Computed values

1. gas-phase dissociation GaMe(iBu)⁺ → GaMe + iBu⁺ (rearranged): ωB97M-V//ωB97X-D3(BJ) (remark: not checked against measurements) dissociation energy (T = 0 K) 1.97 eV
2. rutile GeO2, fluorine substitutional on oxygen, +1 charge state, 1 × 10²⁰ defects per cm³, excluding scattering by free carriers, isotropic average: r2SCAN + T-matrix and Boltzmann transport (remark: this method missed its lab check on dopants that give free carriers; the defect's scattering is probably a little low) lattice thermal conductivity suppression (1 − κL/κL,0) at 300 K 9.0 %, thermal resistivity increment ΔW (300 K) 1.8 m K/kW
3. gaseous ZnF(NH2)⁻, doublet, anion of: amidofluorozinc: ωB97X-D3(BJ) stockholder (Hirshfeld) charge on Zn -0.05 e, stockholder (Hirshfeld) charge on F -0.51 e, net charge on the amido ligand from Hirshfeld population analysis -0.44 e, spin population (Hirshfeld) of the zinc atom 0.82, spin population (Hirshfeld) of the fluorine atom 0.05, sum of Hirshfeld atomic spin populations over the amido ligand 0.13
4. a-InGaO (In:Ga = 1:1), Ga atom (with a share of the trapped electrons; neighbours O at 1.88, 1.88 and 1.88 Å; nearest metal In at 2.97 Å; 1.67 Å from the defect) at an O vacancy (charge 0; the missing O was bonded to 2 In and 1 Ga; nearest metals Ga at 1.7 Å, In at 1.9 Å, In at 2.0 Å, Ga at 3.7 Å and In at 3.7 Å): r2SCAN (remark: such values missed their lab check; a learned potential made the glass; the structure isn't a minimum in HSE06) gallium-71 quadrupolar coupling C_Q 12.8 MHz, asymmetry parameter of the nuclear quadrupole interaction 0.52
5. the gas-phase dissociative electron attachment e⁻ + YCl2(OEt) → YCl(OEt) + Cl⁻: r2SCAN-D4//ωB97X-D3(BJ) (remark: not checked against measurements) thermochemical onset at 0 K 1.71 eV
6. the gas-phase reaction Al(EtCp)I2 → Al(cyclo[C(CH2)CHCHCHCH])I2 + CH3: rev-vdW-DF2//PBE0-D3(BJ) (remark: not checked against measurements) heat of reaction, ΔH, at 298 K 306.4 kJ/mol
7. Cu (111), bare, bis(ethylcyclopentadienyl)ruthenium adsorbed on a full inhibitor layer of CF3COOH (bound by CF3COOH → C2O2F3* + ½ H2; 6.1 per nm²), less one molecule per cell,, slab cell with a surface area of 1.48 nm²: r2SCAN+rVV10 (remark: not checked against measurements; the adsorbed precursor is ionized, so this holds only at about one per cell) molecular E_ads, negative for exothermic adsorption -1.11 eV
8. CH2CHCCH2 adsorbed on Mo(110): rev-vdW-DF2 net atoms-in-molecules (AIM) charge of the adsorbate -1.34 e, work function shift on adsorption at 1 adsorbate per 1.12 nm² -0.44 eV, harmonic ν_max of the adsorbate 3012 cm-1
9. CoSi2 [Fm-3m], free-standing 0.87 nm diameter [110] nanowire, 18 atoms per repeat, as Co6Si12: r2SCAN (remark: this method missed its lab check on elements' work functions) Φ 4.76 eV
10. amorphous InGaZnO4 (cooled at 3 K/ps), O atom (bonded to 1 In, 2 Ga and 1 Zn at 1.89 to 2.45 Å), defect-free, quenched sample 4: r2SCAN (remark: such values missed their lab check; a learned potential made the glass) nuclear quadrupole coupling constant C_Q of ¹⁷O 3.10 MHz, asymmetry parameter of the nuclear quadrupole interaction 0.63
11. amorphous SiO2 on β-Ga2O3(001), Ga atom (bonded to 4 O at 1.81 to 1.85 Å; 4.5 Å into the β-Ga2O3 from the interface) in a stack: HSE06 (remark: one small model of the interface) IAO partial charge on Ga in the ground state 1.15 e
12. the reaction SiH2N(C(CH3)(NCH3))(CH3)* → SiHN(C(CH3)(NCH3))(CH3)* + H* on Ru/Si-terminated CsCl-type RuSi(110): harmonic transition-state theory on r2SCAN+rVV10//rev-vdW-DF2 (remark: the same calculation in rev-vdW-DF2 missed its lab check on barriers) log10 of the forward rate coefficient in s⁻¹ at 200 °C 8.4, log10 of the forward rate coefficient in s⁻¹ at 300 °C 9.3, log10 of the forward rate coefficient in s⁻¹ at 400 °C 9.9, log10 of the reverse rate constant in s⁻¹ at 300 °C, per site at unit coverages 10.5
13. gas-phase dissociative ionization e⁻ + Si(O)MeCl → Si(O)Me + Cl⁺ + 2 e⁻: ωB97M-V//ωB97X-D3(BJ) (remark: not checked against measurements) thermochemical onset at 0 K 17.59 eV
14. amorphous Al2O3 with 7.2 OH per 100 Å² of surface, reaction [C2H5S]* + MoCl5 → Cl* + [C2H5S]MoCl4 at a full inhibitor layer of ethanethiol (bound by EtSH + OH* → C2H5S* + H2O; 4.5 per nm²), less one molecule per cell,, slab cell with a surface area of 1.11 nm²: HSE06-D3(BJ)//r2SCAN+rVV10 (remark: not checked against measurements; from a constrained structure, not a true saddle; one patch of a glass that a learned potential made; the slab has a lower form) ETS − E(separated reactants) -0.70 eV, reaction barrier from the adsorbed state 0.87 eV
15. a-ZrO2/a-Al2O3 interface with a nearby oxygen vacancy, 0.9 Å into the amorphous Al2O3 from interface 1, total charge +1, reaction: H in the O vacancy → the vacancy + H on a nearby anion: r2SCAN + transition-state theory with a kT/h prefactor (remark: one path at one site in one model; not checked against measurements) decadic logarithm of the forward rate constant in 1/s, corrected for zero-point energy, at 125 °C -26.2, decadic logarithm of the forward rate constant in 1/s, corrected for zero-point energy, at 400 °C -10.0
16. InP (F-43m) with C replacing 3.7% of the P atoms (7.3×10²⁰ cm⁻³), neutral impurity centers of point symmetry -43m, periodically repeated, lattice vectors from the r2SCAN+rVV10 pristine crystal: r2SCAN (remark: not checked against measurements) mean C nearest-neighbour bond length 2.235 angstrom, displacement of the C atom from its ideal lattice site 0.00 angstrom, average first-shell distance around the replaced atom in the undoped lattice 2.549 angstrom
17. one Ir atom on free-standing monolayer GaS with one S vacancy in the upper face: rev-vdW-DF2 on r2SCAN+rVV10 geometries (remark: not checked against measurements; a trap on the path costs more to leave; from below, a trap on the path costs more to leave; the highest hop lies on one face, not in the crossing) energy barrier for penetration through the sheet from above, measured from the landing site 3.63 eV, energy barrier for penetration through the sheet from below, measured from the landing site 0.13 eV
18. the gas-phase reaction ZnCl(NHiPr) → ZnHCl + HN=CMe2: CCSD(T)//PBE0-D3(BJ) (remark: not checked against measurements) ΔrH(298 K) 94.5 kJ/mol
19. otherwise adsorbate-free Si(001)-2×1 at +1.5% in-plane strain, reaction PH2* → PH* + H* (decomposition of an adsorbed fragment; the group's H moves to a surface Si atom that is two bonds from its site, and its P atom bonds to a surface Si atom that is bonded to its site) at the two atoms of one dimer (Si-PH2 and Si-H), lateral cell area of 2.44 nm²: transition-state theory on RPBE//r2SCAN+rVV10 (remark: r2SCAN+rVV10 missed its lab check on barriers; a bare dimer is flat rather than buckled in some state; a spin crossing wasn't calculated; on this stretched face a flat dimer may be lower) log10[k(400 °C)/s⁻¹] 5.3, log10[k(600 °C)/s⁻¹] 7.0, log10[k(800 °C)/s⁻¹] 8.0, log10[k(1000 °C)/s⁻¹] 8.7
20. gaseous Ir(OH)2, name: dihydroxoiridium: binary-encounter-Bethe (BEB) theory on Hartree-Fock orbitals with an ωB97M-V threshold (remark: not checked against measurements; Hartree-Fock's electronic state may differ from DFT's; a ground state's spin is unsure; spin-contaminated) maximum total EI cross section 8.90 Å², incident electron energy at maximum ionization cross section 86 eV
21. cyclo[CCH2CH2CH(O)CHCH2CH2CH]* → cyclo[CCH(O)CH2CH2CCHCH2CH2]* + H* on Rh(211): harmonic transition-state theory on rev-vdW-DF2 (remark: this method missed its lab check on barriers) log10 of the forward rate coefficient in s⁻¹ at 200 °C 11.2, log10 of the forward rate coefficient in s⁻¹ at 300 °C 11.6, log10 of the forward rate coefficient in s⁻¹ at 400 °C 11.9, log10 of the reverse rate constant in s⁻¹ at 300 °C, per site at unit coverages 7.8
22. reaction C2H5* → C2H4* + H* on hexagonal MoSi2(10-11): non-spin-polarized r2SCAN+rVV10//rev-vdW-DF2 in VASP (remark: the same calculation in rev-vdW-DF2 missed its lab check; these minima needn't be the lowest) forward reaction barrier relative to the local minimum directly before the TS 1.060 eV, activation energy for the back reaction from the local minimum just after the saddle point 0.172 eV
23. loss of Cl⁻ from RuH2Cl2 on gas-phase electron attachment to leave neutral RuH2Cl: CCSD(T)//ωB97X-D3(BJ) (remark: not checked against measurements; a species has a lower, rearranged form) thermochemical onset at 0 K 0.26 eV
24. a free-standing (11-20) film of 10 cation layers cut from wurtzite (P63mc) ZnO, at -2% biaxial strain, bare: r2SCAN+rVV10 (remark: not checked against measurements) average nearest-neighbour bond length in cation plane 1 counted inwards from the surface (mean of upper and lower faces) 1.890 angstrom, average nearest-neighbour bond length in cation plane 2 counted inwards from the surface (mean of upper and lower faces) 1.960 angstrom, average nearest-neighbour bond length in cation plane 3 counted inwards from the surface (mean of upper and lower faces) 1.964 angstrom, average nearest-neighbour bond length in cation plane 4 counted inwards from the surface (mean of upper and lower faces) 1.962 angstrom, average nearest-neighbour bond length in cation plane 5 counted inwards from the surface (mean of upper and lower faces) 1.961 angstrom
25. AbA-BaB-AbA-stacked MoS2/WS2/WS2 heterotrilayer (bottom layer first), stacking sequence read from the bottom up, capital letters denote anions, lattice-matched by strain: rev-vdW-DF2 (remark: not checked against measurements) computed VBM–CBM gap 1.07 eV
26. organosilicate glass (SiCOH) with one methyl group to three Si (modelled as Si30C10O55H30), reaction Si-CH3 + H2 → Si-H + CH4 of one molecule with one Si-CH3 bond, at one 1.83 Å bond picked as typical, with the attacked Si bonded to 3 O and 1 C, and the leaving C to 3 H and 1 Si at angles of 109°, 111° and 113° to the bond: PBE0-D3(BJ) on r2SCAN+rVV10 geometries (remark: barely checked against measurements; the glass is a bond-switching model; other bonds change too; probably about 0.2 eV too low, to judge by coupled cluster on molecules) E(TS) − E(free molecule) − E(empty glass) 2.94 eV, reaction barrier measured from the molecule's most stable state beside the bond 3.04 eV
27. AlN in the wurtzite structure, (0001) epitaxial film, in-plane biaxial strain +2%: r2SCAN+rVV10 mean Z*⊥(Al), perpendicular to c 2.54 e, Z*33(Al), mean, with axis 3 along c 2.71 e, mean Z*⊥(N), perpendicular to c -2.54 e, Z*33(N), mean, with axis 3 along c -2.71 e
28. hexagonal SiC (4H, P6₃mc) containing 3.8×10²⁰ P atoms/cm³ in place of 0.781% of the C atoms, neutral impurity under periodic boundary conditions, cubic-like (k) site surrounded by 4 Si, site-symmetry group 3m, cell held at the undoped r2SCAN lattice, without spin-orbit coupling: r2SCAN (remark: not checked against measurements; another form is close in energy, and other methods may prefer it) free electrons per dopant 1
29. amorphous SiO2 with 4.1 OH per nm², tetrakis(ethylmethylamido)hafnium adsorbed on a full inhibitor layer of (dimethylamino)trimethylsilane (bound by SiMe3(NMe2) + H* → SiC3H9* + C2H7N; 2.8 per nm²), 1.45 nm² cell, gas at 10 Pa: transition-state theory on ωB97M-V//r2SCAN+rVV10 (remark: not checked against measurements; one patch of a glass that a learned potential made; the slab has a lower form; with estimated vibrations) base-10 logarithm of the equilibrium fractional coverage of the intact adsorbate at 250 °C, without reactions -8.8
30. excess Sn atom in non-crystalline TaN, atom relaxed after insertion at the largest voids, unweighted mean over sites: PBEsol on r2SCAN geometries (remark: not checked against measurements; a learned potential made the glass; the glass settled further at some sites) solution energy with respect to elemental bulk Sn 1.66 eV
31. amorphous In-Ga-Zn oxide (In:Ga:Zn = 1:3:6), O atom (bonded to 1 Ga and 2 Zn; 3.31 Å from the defect) at an O vacancy holding one H (charge -1; as H on metal; the missing O was bonded to 1 Ga and 3 Zn; nearest metals Zn at 1.4 Å, Zn at 1.4 Å, Zn at 1.6 Å, Zn at 3.4 Å and Zn at 3.4 Å): r2SCAN (remark: such values missed their lab check; a learned potential made the glass; metals trap two of the electrons, and in HSE06 such forms are almost never as stable as charge +1) nuclear quadrupole coupling constant C_Q of ¹⁷O 5.32 MHz, asymmetry parameter of the nuclear quadrupole interaction 0.40
32. Si2ON2 [Cmc21, no. 36], bismuth substitutional on silicon: HSE06 (remark: this method missed its lab check) maximum stable charge state 1 e, lowest stable charge state -4 e